formula & symmetry & system & method & remark & result \\
\hline
LiBaAs (lithium barium arsenide) & P-6m2, #187 & (0001) in-plane biaxial strain of -1.2% & DFT (PBE) & - & average volume per atom 27.1 A^3/atom \\
Mn2SSe & P3m1 & +1.6% biaxial strain in the (10-10) plane & DFT (PBEsol) & not the ground state; doubtful & DOS within ~0.2 eV of E$_{F}$ 0.400 states/eV per atom; DOS spin polarization near E$_{F}$ -40.12 % \\